First-principles data

Ba3Nb2S7 in I4/mmm; r2SCAN+rVV10; reflectance at 450 nm 34 %; reflectance at 550 nm 27 %; reflectance at 633 nm 23 %; reflectance at 650 nm 22 %
Cu2K3Br7 in I4/mmm; r2SCAN+rVV10; mean atomic volume 27.9 A^3/atom
CrBi4S7 in C2/m; r2SCAN meta-GGA; N(EF) with SOC 0.10 per eV per atom
ZnIr5Ti6 in C2/m; r2SCAN meta-GGA; imaginary part of the dielectric constant due to interband transitions at 3 eV 23; imaginary part of the dielectric constant due to interband transitions at 5 eV 14